Simulation summary

LDA predicts that parallel-stacked bilayer H-MoTe2 (AbA BcB) (anion sites in capitals, lowest plane first, at a biaxial strain of -2%) (remark: not checked against measurements) has an absolute VBM position (referenced to the vacuum above) of -4.970 eV and a CB edge position vs. top vacuum level of -4.128 eV.